First-principles data

HSE06 run on Ti4FeRh (P4/mmm) finished: density of states within about 0.2 eV of the Fermi level = 0.490 states/eV per atom
PBEsol run on trigonal Ag8 Li1 (P-3m1) finished: formation energy = -0.03 eV per atom
mBEEF run on rhombohedral Ba1 Bi2 Hf1 O6 (R3), under +0.75% shear between [0001] and [1-100] finished: calculated band gap = 3.38 eV
vdW-DF2 run on orthorhombic Mg2 P2 Zn1 (Ibam) (remark: doubtful: it includes the strain energy of another functional's geometry) finished: formation energy = -0.46 eV per atom
r²SCAN+rVV10 run on hexagonal Mo1 Nb2 S4 Se2 (P-6m2) finished: calculated band gap = 0.00 eV
RPA@r²SCAN run on NiTe2 (P63/mmc) finished: formation energy = -0.09 eV per atom [lab value: NiTe2 (P-3m1): formation enthalpy = -21 kcal/mol (298 K)]
PBEsol run on tetragonal Pd2 Ta5 V1 (P-4m2) finished: formation energy = -0.15 eV per atom
MACE-MPA-0 (machine-learned potential) run on rhombohedral Cd7 S5 Se1 Te1 (R3m) finished: shear modulus (Hill average) = 24.29 GPa, Young's modulus (Hill average) = 64.41 GPa, elastic constant C11 = 91.41 GPa, elastic constant C12 = 47.79 GPa, elastic constant C13 = 44.66 GPa, elastic constant C33 = 96.93 GPa
HSE06 run on SrRhH6 (R-3m) finished: volume = 10.1 Å³ per atom
MS1 run on rhombohedral Cu3 Pt1 Rh3 (R3m) finished: density of states within about 0.2 eV of the Fermi level = 1.232 states/eV per atom
PBEsol run on tetragonal Ni4 Si1 (P4/nmm) finished: density of states within about 0.2 eV of the Fermi level = 1.163 states/eV per atom, spin polarisation near the Fermi level = -37.99 %, largest spin moment on one atom = 0.284 μB
BEEF-vdW run on Co5Cu3 (R-3m) finished: density of states within about 0.2 eV of the Fermi level = 1.078 states/eV per atom, spin polarisation near the Fermi level = -74.66 %, largest spin moment on one atom = 1.637 μB
MACE-MPA-0 (machine-learned potential) run on orthorhombic C1 Co1 Ir1 Mg1 Ru1 (Pmmm) finished: bulk modulus = 210 GPa
PBEsol+DMFT run on tetragonal Al3 Co1 Rh2 (P4/mmm) finished: largest lasting moment of a d shell in the paramagnet = 0.244 μB, largest instantaneous moment of a d shell = 1.353 μB, mass enhancement of the quasiparticles = 1.411
SevenNet-0 (machine-learned potential) run on orthorhombic ordered In0.4Ga0.6As0.4P0.6 (Imm2) (remark: without LO-TO splitting) finished: highest zone-center phonon frequency = 324 cm⁻¹
PBEsol run on trigonal Ag2 Ca1 S2 (P-3m1) finished: volume = 19.8 Å³ per atom
HSEsol run on TaCoPd6 (P-6m2) finished: largest spin moment on one atom = 2.411 μB
optB88-vdW run on corundum-type V2O3 (R-3c), +3.38% shear strain between [0001] and [11-20] finished: density of states within about 0.2 eV of the Fermi level = 0.864 states/eV per atom, spin polarisation near the Fermi level = 63.57 %, largest spin moment on one atom = 1.795 μB [lab value: unstrained V2O3 (R-3c): ordered moment = 1.2 μB (for V)]
r2SCAN run on AlB3N4 (Amm2) finished: mean electron effective mass = 0.63 electron masses
HSE06 run on monoclinic Mo2 O8 Ti1 W1 (Cm) finished: calculated band gap = 0.00 eV
r2SCAN run on monoclinic ordered Ba0.5Ca0.5Mn2Bi2 (Pm) (remark: not the ground state) finished: density of states within about 0.2 eV of the Fermi level = 0.354 states/eV per atom, spin polarisation near the Fermi level = 39.90 %, largest spin moment on one atom = 4.379 μB
HSE12 run on Rb2AsGeH (P21/m), on the lattice of Rb2AsSnH finished: calculated band gap = 0.63 eV
r2SCAN run on trigonal Ca1 O6 Se1 Ti1 (P-31c) finished: volume = 12.0 Å³ per atom
r2SCAN run on trigonal ordered Sn1.25Si0.75Pb (P3m1) finished: volume = 33.0 Å³ per atom